compound, space group, theory, remark, result, experiment
chromium vanadium oxide (CrV2O7), P-1, r2SCAN, the magnetic order is undecided, maximum magnetic moment on an individual atom 1.61 Bohr magnetons; spontaneous magnetization 0.15 T; E(lowest non-FM order) − E(FM) 0.0 meV per magnetic atom, -
niobium cobalt germanide (NbCoGe), Pnma, r2SCAN, the magnetic order is undecided, maximum magnetic moment on an individual atom 0.55 Bohr magnetons; spontaneous magnetization 0.00 T; Fermi-level spin polarization magnitude 0.0 %; E(lowest non-FM order) − E(FM) -2 meV per magnetic atom, -
rubidium vanadium bromide (RbV2Br7), I41/amd, r2SCAN+U+rVV10, -, maximum magnetic moment on an individual atom 1.86 Bohr magnetons; spontaneous magnetization 0.17 T; E(lowest non-FM order) − E(FM) 5.3 meV per magnetic atom, -
K2NiF4-type Sr2MnO4, -, r2SCAN+rVV10, -, maximum magnetic moment on an individual atom 2.41 Bohr magnetons; spontaneous magnetization 0.00 T; E(lowest non-FM order) − E(FM) -74 meV per magnetic atom, "ordered moment 2.42 μB (K2NiF4 type, for Mn, along c, neutron diffraction)"
Ni2ScO4, I41/a, r2SCAN, -, maximum magnetic moment on an individual atom 0.42 Bohr magnetons; spontaneous magnetization 0.00 T; E(lowest non-FM order) − E(FM) -5 meV per magnetic atom, -
Tl2FeF5, Cmc21, PBE, -, maximum magnetic moment on an individual atom 3.82 Bohr magnetons; spontaneous magnetization 0.00 T; E(lowest non-FM order) − E(FM) -53 meV per magnetic atom, -
Mn2WO6, P-31c, PBE, -, maximum magnetic moment on an individual atom 3.86 Bohr magnetons; spontaneous magnetization 0.24 T; E(lowest non-FM order) − E(FM) -117 meV per magnetic atom, -
cesium manganese bromide (Cs2MnBr6), Fm-3m, PBE, -, maximum magnetic moment on an individual atom 2.95 Bohr magnetons; spontaneous magnetization 0.00 T; E(lowest non-FM order) − E(FM) -2 meV per magnetic atom, -
Sc-Ti-Pt compound Sc2TiPt5, P4/mmm, PBE, -, maximum magnetic moment on an individual atom 0.37 Bohr magnetons; spontaneous magnetization 0.00 T; Fermi-level spin polarization magnitude 0.0 %; E(lowest non-FM order) − E(FM) -1 meV per magnetic atom, -
manganese iron oxide (Mn2Fe2O5), C2/m, r2SCAN, -, maximum magnetic moment on an individual atom 3.89 Bohr magnetons; spontaneous magnetization 0.00 T; Fermi-level spin polarization magnitude 100 %; E(lowest non-FM order) − E(FM) -247 meV per magnetic atom, -
CeFe8Ni4, I4/mmm, r2SCAN, -, maximum magnetic moment on an individual atom 2.91 Bohr magnetons; spontaneous magnetization 1.61 T; Fermi-level spin polarization magnitude 57 %, -
Mn3Fe3GeP2, P-6, r2SCAN, -, maximum magnetic moment on an individual atom 3.16 Bohr magnetons; spontaneous magnetization 1.48 T; Fermi-level spin polarization magnitude 43 %; E(lowest non-FM order) − E(FM) 63 meV per magnetic atom, -
magnesium manganese oxide (Mg6MnO8), Fm-3m, r2SCAN+U, -, maximum magnetic moment on an individual atom 2.64 Bohr magnetons; spontaneous magnetization 0.00 T; E(lowest non-FM order) − E(FM) -2 meV per magnetic atom, -
gadolinium gold antimonide (Gd3Au3Sb4), I-43d, r2SCAN+rVV10, the magnetic order is undecided, maximum magnetic moment on an individual atom 7.07 Bohr magnetons; spontaneous magnetization 0.34 T; E(lowest non-FM order) − E(FM) -6 meV per magnetic atom, -
rubidium chromium fluoride (Rb3Cr4F12), R-3m, r2SCAN+U, -, maximum magnetic moment on an individual atom 3.21 Bohr magnetons; spontaneous magnetization 0.62 T; E(lowest non-FM order) − E(FM) 3 meV per magnetic atom, -
chromium vanadium tungsten oxide (Cr2VWO8), C2/m, PBE+U, -, maximum magnetic moment on an individual atom 2.42 Bohr magnetons; spontaneous magnetization 0.64 T; E(lowest non-FM order) − E(FM) 18 meV per magnetic atom, -